Calculated properties

Calculations on the reaction Ge-O-H* + HfCl4 → Ge-O-HfCl3* + HCl (next cycle's ligand exchange; following O-H* + GeCl4 → O-GeCl3* + HCl and then O-GeCl3* + H2O → O-GeCl2(OH)* + HCl and then O-GeCl2(OH)* + H2O → O-GeCl(OH)2* + HCl and then O-GeCl(OH)2* + H2O → O-Ge(OH)3* + HCl; the grafted Ge is bonded to one O of the surface) on hydroxylated α-cristobalite SiO₂(101) with 4.9 single silanols per nm² (1.63 nm² supercell) with r2SCAN+rVV10 yield a R(H-Cl) in the transition-state geometry, new bond of 1.39 Å, a R(Hf-O) in the transition-state geometry, new bond of 2.05 Å, a d(O–H) at the TS (bond cleaved) of 1.53 Å, a d(Hf–Cl) at the TS (bond cleaved) of 2.69 Å and a lower limit of the transition-state imaginary frequency of 388 1/cm.